DFT results

AlLa<sub>2</sub>P<sub>3</sub> [#15]
functional: r2SCAN
volume per atom: 24.4 Å³/atom